HSEsol predicts that NaZnI3 (C2/m) has a theoretical band gap of 3.33 eV. MACE-MPA-0 (machine-learned potential) predicts that YLuCu2In4 (Amm2) has a lowest optical phonon at the zone centre (negative if imaginary) of 55.23 cm⁻¹. DFT-r2SCAN gives LaYAl2O6 (P-3m1) a lattice constant a of 3.578 Å, a lattice constant c of 11.37 Å, a density of 4.979 g/cm³ and a mean distance to the nearest neighbour of 1.944 Å. GW (G₀W₀@r2SCAN) predicts that Rb2CdGeSe4 (I-4) (applied [100]–[001] shear of +3%) has a theoretical band gap of 3.00 eV.